{"compound": "ilmenite ZnSnO3", "system": "Co at the Zn position (CoZn), 1 in 8", "method": "r²SCAN", "lattice parameter a [Å]": 5.299, "lattice parameter c [Å]": 14.05, "⟨d⟩ from the doped site to its 6 NNs [Å]": 2.146, "relative variation of the volume per atom [%]": -0.052}